Simulation summary

MACE-MPA-0 (machine-learned potential) predicts that the (110) face of orthorhombic Hf4O (Fdd2, orthorhombic) (14.9 Å film) has a surface energy per unit area of 2.0 J m-2.